formula  symmetry  system  theory  remark  result
bare Pd(111)  -  C atom (bonded to N and 2 C, and to Pd of the surface) of intact adsorbed aniline, coverage 0.95 per nm²  r2SCAN+rVV10  -  C-N bond distance 1.37 Å; minimum C–C bond length 1.43 Å; longest C–C bond length 1.45 Å; interatomic distance of the C-Pd bond (adsorbate to substrate) 2.33 Å; Δz above the uppermost heavy atom of the adsorbate-free surface 2.2 Å
diamond-cubic Ge  Fd-3m  C on Ge's site next to N on Ge's site, at the measured lattice, charge -3, C1 symmetry  RPBE  -  C–N bond length at the defect (64-site supercell, single k-point) 1.246 Å
clean, distorted cubic TaN(100) surface  -  C atom (bonded to N and 2 C; one of 2 alike) of intact adsorbed benzotriazole, 0.65 nm⁻² coverage  r2SCAN+rVV10  the thin slab distorts; the surface is metastable, as it has a lower form  C-N bond distance 1.37 Å; C–C bond length 1.40 Å; Δz above the uppermost heavy atom of the adsorbate-free surface 2.1 Å